crystal & symmetry & theory & result \\
\hline
HgI3Sb & R-3 & r2SCAN+rVV10 & dNN(Sb–I) 3.00 Å; dNN(Hg–I) 3.72 Å \\
Ag3F6La & P21/c & DFT (r2SCAN) & principal component of the electric field gradient at the lanthanum site -3.16 ×10²¹ V/m²; lanthanum electric field gradient (EFG) asymmetry parameter 0.28; magnitude of CQ(La) 15.7 MHz; highest zero-field quadrupole resonance frequency of the La nuclei 3.34 MHz \\
F10SbV & P-1 & r2SCAN+rVV10 & principal component of the electric field gradient at the vanadium site -9.11 ×10²¹ V/m²; vanadium electric field gradient (EFG) asymmetry parameter 0.29; magnitude of CQ(V) 11.5 MHz; highest zero-field quadrupole resonance frequency of the V nuclei 2.43 MHz; principal component of the electric field gradient at the antimony site -8.06 ×10²¹ V/m²; antimony electric field gradient (EFG) asymmetry parameter 0.64 \\
Ag4Al2Mg & R-3m & DFT (r2SCAN) & ρ × λ (worst axis) 14.6 ×10⁻¹⁶ Ω m² \\